Calculated properties

DFT (PBEsol) gives Ag1 Cd2 Cu3 Ge2 Se4 Te4 in P1, No. 1 an energy of mixing ΔE_mix (reference states: Ag₂CdGeSe₂Te₂ and Cu₂CdGeSe₂Te₂, both in space group C2) of 2.243 meV atom⁻¹.